Computed values

monoclinic CaSn(CO3)2 (space group #4) | r2SCAN meta-GGA | E_f: -1.88 eV atom⁻¹
cubic SrMn3O4 (space group #215) | r²SCAN+U | E_f: -2.14 eV atom⁻¹
RbSr2AsI2 (space group P-6m2) | r2SCAN meta-GGA | E_f: -1.55 eV atom⁻¹
MgMoF8 (space group P-3) | r²SCAN+rVV10 | E_f: -3.03 eV atom⁻¹